DFT results

| compound | symmetry | theory | result |
|---|---|---|---|
| Hf<sub>5</sub>Zn | P4/mmm | r2SCAN | total DOS at the Fermi energy calculated with SOC 1.12 per eV per atom; cohesion energy calculated with SO coupling 5.32 eV atom⁻¹ |
| TiTaInC | P-6m2 | r2SCAN | total DOS at the Fermi energy calculated with SOC 0.36 per eV per atom |